DFT results

amorphous indium gallium oxide with an atomic In:Ga ratio of 2:1, O atom (bonded to 4 In; 2.97 Å from the defect) at an O vacancy holding two H (charge +2; as one H on metal and a hydroxyl; the missing O was bonded to 2 In and 1 Ga; nearest metals Ga at 1.9 Å, In at 2.2 Å, In at 2.2 Å, In at 3.4 Å and In at 3.7 Å)
functional: DFT (r2SCAN)
remark: such values missed their lab check; a learned potential made the glass
¹⁷O C_Q: -1.80 MHz
η (EFG): 0.67

a-In–Ga–Zn–O with cation ratio In:Ga:Zn = 4:1:1, O atom (bonded to 3 In; 3.37 Å from the defect) at an O vacancy (charge 0; the missing O was bonded to 4 In; nearest metals In at 1.9 Å, In at 2.2 Å, In at 2.3 Å, In at 2.7 Å and In at 3.9 Å)
functional: LAK on r2SCAN geometries
remark: such values missed their lab check; a learned potential made the glass
¹⁷O C_Q: 4.00 MHz

amorphous indium zinc oxide with an atomic In:Zn ratio of 1:2, O atom (bonded to 3 In and 1 Zn; 2.86 Å from the defect) at interstitial H (charge +1; as a hydroxyl; nearest metals Zn at 2.3 Å, Zn at 2.4 Å, Zn at 2.5 Å, In at 2.6 Å and Zn at 2.7 Å)
functional: DFT (r2SCAN)
remark: such values missed their lab check; a learned potential made the glass; includes a lasting rearrangement of the glass
¹⁷O C_Q: -2.59 MHz
η (EFG): 0.46

a-In–Ga–Zn–O with cation ratio In:Ga:Zn = 3:2:1, O atom (bonded to 1 In, 1 Ga and 1 Zn; 3.78 Å from the defect) at interstitial H (charge -1; as H on metal; nearest metals In at 1.8 Å, Ga at 2.5 Å, Zn at 2.7 Å, In at 3.0 Å and Ga at 3.1 Å)
functional: HSE06 on r2SCAN geometries
remark: such values missed their lab check; a learned potential made the glass; usually not the lowest form at this charge; the sign means little, as η is near 1
¹⁷O C_Q: 5.44 MHz

a-In–Ga–Zn–O with cation ratio In:Ga:Zn = 2:3:1, O atom (bonded to 1 In, 2 Ga and 1 Zn; to 1 In and 3 Ga without the defect; 2.70 Å from the defect) at interstitial H (charge -1; as a hydroxyl; nearest metals In at 2.6 Å, Ga at 2.8 Å, In at 2.9 Å, Ga at 3.0 Å and In at 3.1 Å)
functional: HSE06 on r2SCAN geometries
remark: such values missed their lab check; a learned potential made the glass; metals trap two of the electrons, and in HSE06 such forms are almost never as stable as charge +1; includes a lasting rearrangement of the glass
¹⁷O C_Q: 5.75 MHz

Ga₂O₃ (amorphous), O atom (neighbours Ga at 1.88 Å (which has 5 O), Ga at 1.91 Å (6 O), Ga at 1.93 Å (4 O), Ga at 2.32 Å (5 O); 2.46 Å from the defect) at interstitial H (charge -1; as H on metal; nearest metals Ga at 1.6 Å, Ga at 2.8 Å, Ga at 2.9 Å, Ga at 3.0 Å and Ga at 3.2 Å)
functional: DFT (r2SCAN)
remark: such values missed their lab check; a learned potential made the glass; usually not the lowest form at this charge
¹⁷O C_Q: 2.13 MHz
η (EFG): 0.80

InGaZnO₄ (amorphous), O atom (neighbours Zn at 1.89 Å (which has 4 O), Zn at 1.94 Å (3 O), In at 2.05 Å (4 O), Zn at 2.33 Å (5 O); 3.89 Å from the defect) at an O vacancy with one H 2.7 Å away (charge -1; as H on metal; the missing O was bonded to 1 In and 3 Zn; the metals nearest to the vacant site are In at 1.4 Å, Zn at 2.2 Å, Zn at 2.4 Å, Zn at 3.0 Å and In at 3.2 Å)
functional: DFT (r2SCAN)
remark: such values missed their lab check; a learned potential made the glass; metals trap two of the electrons, and in HSE06 such forms are almost never as stable as charge +1; includes a lasting rearrangement of the glass
¹⁷O C_Q: 4.05 MHz
η (EFG): 0.82

In₂O₃ (amorphous), O atom (bonded to 4 In; 3.42 Å from the defect) at interstitial H (charge -1; as a hydroxyl; nearest metals In at 2.3 Å, In at 2.6 Å, In at 2.7 Å, In at 2.9 Å and In at 3.0 Å)
functional: DFT (r2SCAN)
remark: such values missed their lab check; a learned potential made the glass; metals trap two of the electrons, and in HSE06 such forms are almost never as stable as charge +1; includes a lasting rearrangement of the glass
¹⁷O C_Q: -2.28 MHz
η (EFG): 0.87

a-In–Ga–Zn–O with cation ratio In:Ga:Zn = 1:1:2, O atom (bonded to 1 In and 3 Zn; 3.49 Å from the defect) at interstitial H (charge +1; as a hydroxyl; nearest metals Zn at 2.4 Å, Zn at 2.6 Å, Ga at 2.6 Å, In at 2.8 Å and Ga at 2.8 Å)
functional: HSE06 on r2SCAN geometries
remark: such values missed their lab check; a learned potential made the glass
¹⁷O C_Q: 2.51 MHz

a-In–Ga–Zn–O with cation ratio In:Ga:Zn = 2:1:3, O atom (bonded to 2 In and 2 Zn at 1.94 to 2.24 Å), defect-free, quenched sample 4
functional: r2SCAN with semicore states
remark: such values missed their lab check; a learned potential made the glass
¹⁷O C_Q: 2.24 MHz

amorphous indium gallium oxide with an atomic In:Ga ratio of 1:5, O atom (neighbours Ga at 1.80 Å (which has 4 O), Ga at 1.82 Å (3 O); 2.64 Å from the defect) at an O vacancy (charge 0; the missing O was bonded to 1 In and 2 Ga; nearest metals Ga at 1.3 Å, Ga at 1.8 Å, In at 2.4 Å, Ga at 3.3 Å and Ga at 3.6 Å)
functional: LAK on r2SCAN geometries
remark: such values missed their lab check; a learned potential made the glass; the sign means little, as η is near 1
¹⁷O C_Q: 3.83 MHz
η (EFG): 0.90

a-In–Ga–Zn–O with cation ratio In:Ga:Zn = 1:3:6, O atom (bonded to 2 Ga and 1 Zn; 3.93 Å from the defect) at an O vacancy holding one H (charge +1; as H on metal; the missing O was bonded to 1 In, 1 Ga and 2 Zn; nearest metals Zn at 1.9 Å, Zn at 2.0 Å, Ga at 2.4 Å, In at 2.4 Å and Zn at 2.9 Å)
functional: LAK on r2SCAN geometries
remark: such values missed their lab check; a learned potential made the glass
¹⁷O C_Q: 4.45 MHz

a-In–Ga–Zn–O with cation ratio In:Ga:Zn = 3:1:2, O atom (bonded to 2 In and 1 Ga; 2.51 Å from the defect) at an O vacancy holding two H (charge 0; as two H on metals; the missing O was bonded to 4 In; nearest metals In at 2.1 Å, In at 2.2 Å, In at 2.5 Å, In at 2.5 Å and Ga at 3.6 Å)
functional: DFT (r2SCAN)
remark: such values missed their lab check; a learned potential made the glass
¹⁷O C_Q: 5.08 MHz
η (EFG): 0.18

a-In–Ga–Zn–O with cation ratio In:Ga:Zn = 1:4:1, O atom (bonded to 3 Ga at 1.84 to 1.95 Å), defect-free, quenched sample 3
functional: LAK on r2SCAN geometries
remark: such values missed their lab check; a learned potential made the glass
¹⁷O C_Q: 4.21 MHz

amorphous gallium zinc oxide with an atomic Ga:Zn ratio of 1:1, O atom (bonded to 2 Ga and 1 Zn at 1.83 to 1.91 Å), defect-free, quenched sample 8
functional: LAK on r2SCAN geometries
remark: such values missed their lab check; a learned potential made the glass
¹⁷O C_Q: 4.01 MHz

a-In–Ga–Zn–O with cation ratio In:Ga:Zn = 1:1:4, O atom (bonded to 1 In, 1 Ga and 1 Zn; 3.57 Å from the defect) at an O vacancy (charge +2; the missing O was bonded to 1 In and 2 Zn; nearest metals Zn at 1.9 Å, Zn at 2.2 Å, Zn at 2.6 Å, In at 3.0 Å and In at 3.4 Å)
functional: LAK on r2SCAN geometries
remark: such values missed their lab check; a learned potential made the glass
¹⁷O C_Q: 3.71 MHz

a-In–Ga–Zn–O with cation ratio In:Ga:Zn = 10:1:1, O atom (bonded to 3 In and 1 Zn; 3.51 Å from the defect) at interstitial H (charge +1; as a hydroxyl; nearest metals Zn at 2.5 Å, In at 2.8 Å, In at 2.9 Å, In at 3.0 Å and In at 3.0 Å)
functional: LAK on r2SCAN geometries
remark: such values missed their lab check; a learned potential made the glass; the structure isn't a minimum in HSE06; includes a lasting rearrangement of the glass
¹⁷O C_Q: 3.26 MHz

a-In–Ga–Zn–O with cation ratio In:Ga:Zn = 1:2:1, O atom (bonded to 2 Ga and 1 Zn; 2.80 Å from the defect) at an O vacancy holding one H (charge +1; as H on metal; the missing O was bonded to 2 In, 1 Ga and 1 Zn; nearest metals Zn at 2.0 Å, In at 2.2 Å, In at 2.3 Å, Ga at 2.5 Å and In at 3.3 Å)
functional: DFT (r2SCAN)
remark: such values missed their lab check; a learned potential made the glass
¹⁷O C_Q: 6.34 MHz
η (EFG): 0.42

a-In–Ga–Zn–O with cation ratio In:Ga:Zn = 2:1:2, O atom (bonded to 1 Ga and 2 Zn; 3.04 Å from the defect) at an O vacancy with one H 2.2 Å away (charge -1; as H on metal; the missing O was bonded to 1 In and 3 Zn; the metals nearest to the vacant site are Zn at 1.5 Å, In at 1.9 Å, Zn at 2.4 Å, Zn at 2.5 Å and Zn at 3.7 Å)
functional: LAK on r2SCAN geometries
remark: such values missed their lab check; a learned potential made the glass; metals trap two of the electrons, and in HSE06 such forms are almost never as stable as charge +1
¹⁷O C_Q: 4.34 MHz

amorphous indium zinc oxide with an atomic In:Zn ratio of 1:1, O atom (bonded to 3 In and 1 Zn at 1.92 to 2.28 Å), defect-free, quenched sample 7
functional: LAK on r2SCAN geometries
remark: such values missed their lab check; a learned potential made the glass
¹⁷O C_Q: 1.20 MHz

amorphous gallium zinc oxide with an atomic Ga:Zn ratio of 5:1, O atom (bonded to 3 Ga at 1.85 to 1.94 Å), defect-free, quenched sample 4
functional: r2SCAN with semicore states
remark: such values missed their lab check; a learned potential made the glass
¹⁷O C_Q: 6.74 MHz

amorphous indium zinc oxide with an atomic In:Zn ratio of 5:1, O atom (bonded to 3 In and 1 Zn at 2.11 to 2.23 Å), defect-free, quenched sample 6
functional: LAK on r2SCAN geometries
remark: such values missed their lab check; a learned potential made the glass
¹⁷O C_Q: 2.79 MHz

a-In–Ga–Zn–O with cation ratio In:Ga:Zn = 3:1:1, O atom (bonded to 3 In and 1 Ga; 2.69 Å from the defect) at an O vacancy with one H 2.2 Å away (charge -1; as H on metal; the missing O was bonded to 4 In; the metals nearest to the vacant site are In at 1.8 Å, In at 2.0 Å, In at 2.4 Å, In at 2.6 Å and In at 3.7 Å)
functional: LAK on r2SCAN geometries
remark: such values missed their lab check; a learned potential made the glass; it may ionize in a larger cell; metals trap two of the electrons, and in HSE06 such forms are almost never as stable as charge +1
¹⁷O C_Q: -3.15 MHz

amorphous indium zinc oxide with an atomic In:Zn ratio of 1:3, O atom (bonded to 2 In and 1 Zn; 1.66 Å from the defect) at interstitial H (charge +1; as a hydroxyl; nearest metals Zn at 2.3 Å, Zn at 2.4 Å, In at 2.7 Å, Zn at 2.9 Å and Zn at 3.2 Å)
functional: HSE06 on r2SCAN geometries
remark: such values missed their lab check; a learned potential made the glass; includes a lasting rearrangement of the glass
¹⁷O C_Q: 2.86 MHz

amorphous gallium zinc oxide with an atomic Ga:Zn ratio of 1:5, O atom (bonded to 1 Ga and 2 Zn at 1.84 to 1.95 Å), defect-free, quenched sample 4
functional: LAK on r2SCAN geometries
remark: such values missed their lab check; a learned potential made the glass
¹⁷O C_Q: 4.95 MHz

amorphous gallium zinc oxide with an atomic Ga:Zn ratio of 2:1, O atom (bonded to 3 Ga; 3.03 Å from the defect) at an O vacancy holding one H (charge +1; as H on metal; the missing O was bonded to 2 Ga and 2 Zn; nearest metals Ga at 2.2 Å, Zn at 2.4 Å, Ga at 2.4 Å, Zn at 2.6 Å and Ga at 3.5 Å)
functional: DFT (r2SCAN)
remark: such values missed their lab check; a learned potential made the glass
¹⁷O C_Q: 6.33 MHz
η (EFG): 0.14

amorphous In-Ga oxide (In:Ga = 3:1), O atom (bonded to 3 In; to 2 In and 1 Ga without the defect; 3.06 Å from the defect) at interstitial H (charge +1; as a hydroxyl; nearest metals In at 2.4 Å, In at 2.6 Å, Ga at 2.8 Å, In at 2.8 Å and In at 3.0 Å)
functional: DFT (r2SCAN)
remark: such values missed their lab check; a learned potential made the glass; includes a lasting rearrangement of the glass
¹⁷O C_Q: 4.83 MHz
η (EFG): 0.57

a-In–Ga–Zn–O with cation ratio In:Ga:Zn = 5:1:6, O atom (bonded to 3 In at 2.07 to 2.08 Å), defect-free, quenched sample 5
functional: LAK on r2SCAN geometries
remark: such values missed their lab check; a learned potential made the glass
¹⁷O C_Q: 4.24 MHz

amorphous In-Ga oxide (In:Ga = 1:1), O atom (bonded to 2 In and 1 Ga; 2.91 Å from the defect) at interstitial H (charge +1; as a hydroxyl; nearest metals In at 2.6 Å, In at 2.6 Å, In at 3.0 Å, In at 3.4 Å and In at 3.4 Å)
functional: HSE06 on r2SCAN geometries
remark: such values missed their lab check; a learned potential made the glass
¹⁷O C_Q: 4.43 MHz

amorphous Ga-Zn oxide (Ga:Zn = 1:2), O atom (bonded to 1 Ga and 2 Zn; 2.72 Å from the defect) at an O vacancy (charge 0; the missing O was bonded to 3 Ga and 1 Zn; nearest metals Ga at 1.6 Å, Ga at 1.7 Å, Ga at 2.1 Å, Zn at 2.4 Å and Ga at 3.1 Å)
functional: DFT (r2SCAN)
remark: such values missed their lab check; a learned potential made the glass
¹⁷O C_Q: 4.17 MHz
η (EFG): 0.44